| crystal | system | functional | remark | initial-state O 1s binding-energy shift (relative to its element's mean in the defect-free film) [eV] | initial-state O 1s binding-energy shift (relative to the same atom without the defect) [eV] |
|---|---|---|---|---|---|
| InGaZnO4 with an amorphous structure | O atom (bonded to 2 In and 1 Ga; 3.59 Å from the defect) at an O vacancy holding one H (charge +1; as H on metal; the missing O was bonded to 2 Ga and 2 Zn; nearest metals Zn at 1.7 Å, Ga at 1.7 Å, Ga at 2.3 Å, Zn at 2.6 Å and Zn at 3.6 Å) | DFT-r2SCAN | not checked against measurements; a learned potential made the glass; without the cell's charged background, about 0.2 eV higher per unit of positive charge; with the core hole its sign may differ | -0.31 | 0.02 |